First-principles data

According to r²SCAN, Nb2ZrCr (Cmmm) has a bulk modulus of 146 GPa.
At the GGA-PBEsol level, CoTa$_8$ (No. 139) shows a bulk modulus of 213 GPa.